## monoclinic SnFeF₄ (C2/c)
r²SCAN+U results
V/N: 14.3 Å^3/atom